First-principles data

We ran HSE06 on the Va_{Si}-In_{Si} associate in diamond cubic elemental silicon (Fd3̄m) (in its lowest form at each charge) and found that its ε(+1/0) − E_VBM at ΔV/V = -1.5% (hydrostatic) is 0.386 eV, its ε(+1/0) − E_VBM at ΔV/V = +1.5% (hydrostatic) is 0.396 eV, its ε(+1/0) − E_VBM at -2% (001) biaxial strain, lowest-energy orientation is 0.236 eV, its ε(+1/0) − E_VBM at +2% (001) biaxial strain, lowest-energy orientation is 0.208 eV, its ε(+1/0) − E_VBM for the lowest-energy orientation under [110] uniaxial stress at -1% strain is 0.289 eV and its ε(+1/0) − E_VBM for the lowest-energy orientation under [110] uniaxial stress at +1% strain is 0.315 eV.

When Ir_{Si} in beta-trisilicon tetranitride (P6₃/m) (in its lowest form at each charge) is calculated with HSE06 (remark: the supercell may bias an open shell's anisotropy; not checked against measurements), the ε(+1/0) − E_VBM at ΔV/V = -1.5% (hydrostatic) is 1.616 eV, the ε(+1/0) − E_VBM at ΔV/V = +1.5% (hydrostatic) is 1.595 eV, the Fermi level above EV at which the stable charge state changes between +1 and 0, with -2% biaxial strain in the (001) plane is 1.709 eV, the Fermi level above EV at which the stable charge state changes between +1 and 0, with +2% biaxial strain in the (001) plane is 1.526 eV, the ε(+1/0) − E_VBM for the lowest-energy orientation under [100] uniaxial stress at -1% strain is 1.592 eV and the ε(+1/0) − E_VBM for the lowest-energy orientation under [100] uniaxial stress at +1% strain is 1.520 eV.

When Y_{Al} in α-aluminum(III) oxide (R3̄c) (in its lowest form at each charge) is calculated with HSE06 (remark: the supercell may bias an open shell's anisotropy; not checked against measurements), the ε(+1/0) − E_VBM at ΔV/V = -1.5% (hydrostatic) is 0.386 eV, the ε(+1/0) − E_VBM at ΔV/V = +1.5% (hydrostatic) is 0.441 eV, the Fermi level above EV at which the stable charge state changes between +1 and 0, with -2% biaxial strain in the (001) plane is 0.395 eV, the Fermi level above EV at which the stable charge state changes between +1 and 0, with +2% biaxial strain in the (001) plane is 0.307 eV, the ε(+1/0) − E_VBM for the lowest-energy orientation under [100] uniaxial stress at -1% strain is 0.429 eV and the ε(+1/0) − E_VBM for the lowest-energy orientation under [100] uniaxial stress at +1% strain is 0.405 eV.

When Ca on Al's site in wurtzite AlN (P63mc) (in its lowest form at each charge) is calculated with HSE06 (remark: not checked against measurements), the ε(0/-1) − E_VBM at ΔV/V = -1.5% (hydrostatic) is 1.026 eV, the ε(0/-1) − E_VBM at ΔV/V = +1.5% (hydrostatic) is 1.008 eV, the Fermi level above EV at which the stable charge state changes between 0 and -1, with -2% biaxial strain in the (001) plane is 1.240 eV, the Fermi level above EV at which the stable charge state changes between 0 and -1, with +2% biaxial strain in the (001) plane is 0.789 eV, the ε(0/-1) − E_VBM for the lowest-energy orientation under [100] uniaxial stress at -1% strain is 1.062 eV and the ε(0/-1) − E_VBM for the lowest-energy orientation under [100] uniaxial stress at +1% strain is 0.976 eV.

We ran HSE06 on the C_{O}-C_{O} associate in monoclinic hafnium(IV) oxide (P2₁/c) (in its lowest form at each charge) (remark: the supercell may bias an open shell's anisotropy; its two charges lie on unlike sites or axes; not checked against measurements) and found that its ε(+1/0) − E_VBM at ΔV/V = -1.5% (hydrostatic) is 3.798 eV, its Fermi level above EV at which the stable charge state changes between +1 and 0, with -2% biaxial strain in the (001) plane is 3.645 eV, its Fermi level above EV at which the stable charge state changes between +1 and 0, with +2% biaxial strain in the (001) plane is 3.724 eV, its Fermi level above EV at which the stable charge state changes between +1 and 0, at -1% strain under uniaxial stress along [100] is 3.619 eV and its Fermi level above EV at which the stable charge state changes between +1 and 0, at +1% strain under uniaxial stress along [100] is 3.752 eV.

We ran HSE06 on Zn_{Si} in 3C-carborundum (F4̄3m) (in its lowest form at each charge) (remark: not checked against measurements) and found that its ε(0/-1) − E_VBM at ΔV/V = -1.5% (hydrostatic) is 0.819 eV, its ε(0/-1) − E_VBM at ΔV/V = +1.5% (hydrostatic) is 0.801 eV, its ε(0/-1) − E_VBM at -2% (001) biaxial strain, lowest-energy orientation is 0.802 eV, its ε(0/-1) − E_VBM at +2% (001) biaxial strain, lowest-energy orientation is 0.706 eV and its ε(0/-1) − E_VBM for the lowest-energy orientation under [110] uniaxial stress at -1% strain is 0.747 eV.

We ran HSE06 on Mn_{Ga} in indium gallium zinc oxide (InGaZnO₄) (P2/m) (with its cations ordered, in its lowest form at each charge) (remark: the supercell may bias an open shell's anisotropy; not checked against measurements) and found that its ε(0/-1) − E_VBM at ΔV/V = -1.5% (hydrostatic) is 2.955 eV, its ε(0/-1) − E_VBM at ΔV/V = +1.5% (hydrostatic) is 2.801 eV, its Fermi level above EV at which the stable charge state changes between 0 and -1, with -2% biaxial strain in the (001) plane is 2.955 eV, its Fermi level above EV at which the stable charge state changes between 0 and -1, at -1% strain under uniaxial stress along [100] is 2.873 eV and its Fermi level above EV at which the stable charge state changes between 0 and -1, at +1% strain under uniaxial stress along [100] is 2.885 eV.

We ran HSE06 on the Cᵢ-Cᵢ associate in carbon (C) (Fd3̄m) (in its lowest form at each charge) and found that its ε(0/-1) − E_VBM at ΔV/V = -1.5% (hydrostatic) is 4.952 eV, its ε(0/-1) − E_VBM at ΔV/V = +1.5% (hydrostatic) is 4.793 eV, its ε(0/-1) − E_VBM at -2% (001) biaxial strain, lowest-energy orientation is 4.969 eV, its ε(0/-1) − E_VBM at +2% (001) biaxial strain, lowest-energy orientation is 4.314 eV, its ε(0/-1) − E_VBM for the lowest-energy orientation under [110] uniaxial stress at -1% strain is 4.918 eV and its ε(0/-1) − E_VBM for the lowest-energy orientation under [110] uniaxial stress at +1% strain is 4.657 eV.

When a vacancy of O next to a vacancy of O in HfZrO4 (Pc) (an ordered alloy, in its lowest form at each charge) is calculated with HSE06 (remark: the supercell may bias an open shell's anisotropy; its two charges lie on unlike sites or axes; not checked against measurements), the ε(+1/0) − E_VBM at ΔV/V = -1.5% (hydrostatic) is 3.893 eV, the ε(+1/0) − E_VBM at ΔV/V = +1.5% (hydrostatic) is 3.926 eV, the Fermi level above EV at which the stable charge state changes between +1 and 0, with -2% biaxial strain in the (001) plane is 3.972 eV, the Fermi level above EV at which the stable charge state changes between +1 and 0, at -1% strain under uniaxial stress along [100] is 3.894 eV and the Fermi level above EV at which the stable charge state changes between +1 and 0, at +1% strain under uniaxial stress along [100] is 3.925 eV.

When Te_{O} in monoclinic zirconium(IV) oxide (P2₁/c) (in its lowest form at each charge) is calculated with HSE06 (remark: not checked against measurements), the ε(+2/0) − E_VBM at ΔV/V = -1.5% (hydrostatic) is 2.949 eV, the ε(+2/0) − E_VBM at ΔV/V = +1.5% (hydrostatic) is 3.056 eV, the Fermi level above EV at which the stable charge state changes between +2 and 0, with -2% biaxial strain in the (001) plane is 3.244 eV, the Fermi level above EV at which the stable charge state changes between +2 and 0, with +2% biaxial strain in the (001) plane is 2.854 eV, the Fermi level above EV at which the stable charge state changes between +2 and 0, at -1% strain under uniaxial stress along [100] is 2.973 eV and the Fermi level above EV at which the stable charge state changes between +2 and 0, at +1% strain under uniaxial stress along [100] is 3.033 eV.

When As on Ga's site in wurtzite GaN (P63mc) (in its lowest form at each charge) is calculated with HSE06 (remark: not checked against measurements), the ε(+2/0) − E_VBM at ΔV/V = -1.5% (hydrostatic) is 2.784 eV, the ε(+2/0) − E_VBM at ΔV/V = +1.5% (hydrostatic) is 2.679 eV, the Fermi level above EV at which the stable charge state changes between +2 and 0, with -2% biaxial strain in the (001) plane is 2.645 eV, the Fermi level above EV at which the stable charge state changes between +2 and 0, with +2% biaxial strain in the (001) plane is 2.662 eV, the Fermi level above EV at which the stable charge state changes between +2 and 0, at -1% strain under uniaxial stress along [100] is 2.680 eV and the Fermi level above EV at which the stable charge state changes between +2 and 0, at +1% strain under uniaxial stress along [100] is 2.707 eV.

We ran HSE06 on W on Ga's site in β-Ga2O3 (C2/m) (in its lowest form at each charge) (remark: the supercell may bias an open shell's anisotropy; not checked against measurements) and found that its ε(+3/+2) − E_VBM at ΔV/V = -1.5% (hydrostatic) is 1.927 eV, its ε(+3/+2) − E_VBM at ΔV/V = +1.5% (hydrostatic) is 2.000 eV, its Fermi level above EV at which the stable charge state changes between +3 and +2, with -2% biaxial strain in the (001) plane is 1.957 eV, its Fermi level above EV at which the stable charge state changes between +3 and +2, with +2% biaxial strain in the (001) plane is 1.893 eV, its Fermi level above EV at which the stable charge state changes between +3 and +2, at -1% strain under uniaxial stress along [100] is 1.977 eV and its Fermi level above EV at which the stable charge state changes between +3 and +2, at +1% strain under uniaxial stress along [100] is 1.949 eV.

We ran HSE06 on Tc_{Mg} in magnesium monoxide (MgO) (Fm3̄m) (in its lowest form at each charge) (remark: the supercell may bias an open shell's anisotropy; not checked against measurements) and found that its ε(+1/0) − E_VBM at ΔV/V = -1.5% (hydrostatic) is 4.104 eV, its ε(+1/0) − E_VBM at ΔV/V = +1.5% (hydrostatic) is 4.104 eV, its ε(+1/0) − E_VBM at -2% (001) biaxial strain, lowest-energy orientation is 4.037 eV, its ε(+1/0) − E_VBM at +2% (001) biaxial strain, lowest-energy orientation is 4.098 eV, its ε(+1/0) − E_VBM for the lowest-energy orientation under [110] uniaxial stress at -1% strain is 4.067 eV and its ε(+1/0) − E_VBM for the lowest-energy orientation under [110] uniaxial stress at +1% strain is 4.062 eV.

When Cu on B's site in BN (F-43m) (in its lowest form at each charge) is calculated with HSE06 (remark: not checked against measurements), the ε(0/-1) − E_VBM at ΔV/V = -1.5% (hydrostatic) is 1.906 eV, the ε(0/-1) − E_VBM at ΔV/V = +1.5% (hydrostatic) is 1.850 eV, the ε(0/-1) − E_VBM at -2% (001) biaxial strain, lowest-energy orientation is 1.893 eV, the ε(0/-1) − E_VBM at +2% (001) biaxial strain, lowest-energy orientation is 1.588 eV, the ε(0/-1) − E_VBM for the lowest-energy orientation under [110] uniaxial stress at -1% strain is 1.836 eV and the ε(0/-1) − E_VBM for the lowest-energy orientation under [110] uniaxial stress at +1% strain is 1.858 eV.

When the Va_{O}-Va_{La} associate in A-type lanthanum sesquioxide (in its lowest form at each charge) is calculated with HSE06 (remark: the supercell may bias an open shell's anisotropy; not checked against measurements), the ε(-1/-2) − E_VBM at ΔV/V = -1.5% (hydrostatic) is 4.415 eV, the ε(-1/-2) − E_VBM at ΔV/V = +1.5% (hydrostatic) is 4.431 eV, the Fermi level above EV at which the stable charge state changes between -1 and -2, with -2% biaxial strain in the (001) plane is 4.436 eV, the Fermi level above EV at which the stable charge state changes between -1 and -2, with +2% biaxial strain in the (001) plane is 4.338 eV, the ε(-1/-2) − E_VBM for the lowest-energy orientation under [100] uniaxial stress at -1% strain is 4.385 eV and the ε(-1/-2) − E_VBM for the lowest-energy orientation under [100] uniaxial stress at +1% strain is 4.400 eV.

When Mn_{Si} in sinoite (disilicon dinitride oxide) (in its lowest form at each charge) is calculated with HSE06 (remark: the supercell may bias an open shell's anisotropy; not checked against measurements), the ε(0/-1) − E_VBM at ΔV/V = -1.5% (hydrostatic) is 2.191 eV, the ε(0/-1) − E_VBM at ΔV/V = +1.5% (hydrostatic) is 2.027 eV, the Fermi level above EV at which the stable charge state changes between 0 and -1, with -2% biaxial strain in the (001) plane is 2.357 eV, the Fermi level above EV at which the stable charge state changes between 0 and -1, with +2% biaxial strain in the (001) plane is 1.966 eV, the Fermi level above EV at which the stable charge state changes between 0 and -1, at -1% strain under uniaxial stress along [100] is 2.133 eV and the Fermi level above EV at which the stable charge state changes between 0 and -1, at +1% strain under uniaxial stress along [100] is 2.083 eV.

We ran HSE06 on a vacancy of O in wurtzite BeO (P63mc) (in its lowest form at each charge) (remark: not checked against measurements) and found that its ε(+2/+1) − E_VBM at ΔV/V = -1.5% (hydrostatic) is 3.877 eV, its ε(+2/+1) − E_VBM at ΔV/V = +1.5% (hydrostatic) is 4.042 eV, its Fermi level above EV at which the stable charge state changes between +2 and +1, with -2% biaxial strain in the (001) plane is 3.710 eV, its Fermi level above EV at which the stable charge state changes between +2 and +1, with +2% biaxial strain in the (001) plane is 4.101 eV, its Fermi level above EV at which the stable charge state changes between +2 and +1, at -1% strain under uniaxial stress along [100] is 3.920 eV and its Fermi level above EV at which the stable charge state changes between +2 and +1, at +1% strain under uniaxial stress along [100] is 3.986 eV.

When Li on Zn's site next to a vacancy of Zn in wurtzite ZnO (P63mc) (in its lowest form at each charge) is calculated with HSE06 (remark: not checked against measurements), the ε(-1/-2) − E_VBM at ΔV/V = -1.5% (hydrostatic) is 1.100 eV, the ε(-1/-2) − E_VBM at ΔV/V = +1.5% (hydrostatic) is 1.129 eV, the Fermi level above EV at which the stable charge state changes between -1 and -2, with -2% biaxial strain in the (001) plane is 1.101 eV, the Fermi level above EV at which the stable charge state changes between -1 and -2, with +2% biaxial strain in the (001) plane is 1.123 eV, the ε(-1/-2) − E_VBM for the lowest-energy orientation under [100] uniaxial stress at -1% strain is 1.091 eV and the ε(-1/-2) − E_VBM for the lowest-energy orientation under [100] uniaxial stress at +1% strain is 1.097 eV.

We ran HSE06 on Os_{Si} in α-quartz silicon(IV) oxide (P3₂21) (in its lowest form at each charge) (remark: the spin is unsure; the supercell may bias an open shell's anisotropy; not checked against measurements) and found that its ε(+1/0) − E_VBM at ΔV/V = -1.5% (hydrostatic) is 3.141 eV, its ε(+1/0) − E_VBM at ΔV/V = +1.5% (hydrostatic) is 3.120 eV, its Fermi level above EV at which the stable charge state changes between +1 and 0, with -2% biaxial strain in the (001) plane is 3.171 eV, its Fermi level above EV at which the stable charge state changes between +1 and 0, with +2% biaxial strain in the (001) plane is 3.073 eV, its ε(+1/0) − E_VBM for the lowest-energy orientation under [100] uniaxial stress at -1% strain is 3.125 eV and its ε(+1/0) − E_VBM for the lowest-energy orientation under [100] uniaxial stress at +1% strain is 3.117 eV.

When O on P's site in zinc-blende GaP (F-43m) (in its lowest form at each charge) is calculated with HSE06 (remark: not checked against measurements), the ε(0/-1) − E_VBM at ΔV/V = -1.5% (hydrostatic) is 1.452 eV, the ε(0/-1) − E_VBM at ΔV/V = +1.5% (hydrostatic) is 1.501 eV, the ε(0/-1) − E_VBM for the lowest-energy orientation under [110] uniaxial stress at -1% strain is 1.376 eV and the ε(0/-1) − E_VBM for the lowest-energy orientation under [110] uniaxial stress at +1% strain is 1.419 eV.

When Co on Ge's site in rutile GeO2 (P42/mnm) (in its lowest form at each charge) is calculated with HSE06 (remark: the supercell may bias an open shell's anisotropy; not checked against measurements), the ε(-1/-2) − E_VBM at ΔV/V = -1.5% (hydrostatic) is 3.326 eV, the ε(-1/-2) − E_VBM at ΔV/V = +1.5% (hydrostatic) is 2.961 eV, the Fermi level above EV at which the stable charge state changes between -1 and -2, with -2% biaxial strain in the (001) plane is 3.460 eV, the Fermi level above EV at which the stable charge state changes between -1 and -2, with +2% biaxial strain in the (001) plane is 2.874 eV, the Fermi level above EV at which the stable charge state changes between -1 and -2, at -1% strain under uniaxial stress along [100] is 3.187 eV and the Fermi level above EV at which the stable charge state changes between -1 and -2, at +1% strain under uniaxial stress along [100] is 3.105 eV.